First-principles data

Formula	Symmetry	Theory	Remark	ΔH<sub>mix</sub> relative to YAg<sub>2</sub>Al<sub>2</sub> (I4/mmm) and LaAg<sub>2</sub>Al<sub>2</sub> (I4/mmm) [meV per atom]
Al<sub>6</sub>Ag<sub>6</sub>YLa<sub>2</sub>	Fmmm	r²SCAN+D3(BJ)-ATM	doubtful: it includes the strain energy of another functional's geometry	0.773